DFT results

At the PET-OMat-S+D3(BJ) (machine-learned potential) level, InSeS2 [P1] shows an E_f of -0.33 eV/atom.

At the SCAN level, L12 Pt3Cr [No. 221] (remark: doubtful: it includes the strain energy of another functional's geometry) shows an E_f of -0.45 eV/atom.

According to PET-OMAD-S+D3(BJ) (machine-learned potential), orthorhombic In2S2Se [No. 44] has an E_f of -0.55 eV/atom.

At the r2SCAN level, trigonal HgMn2Mg3Te6 [No. 156] (remark: not the ground state) shows an E_f of -0.75 eV/atom.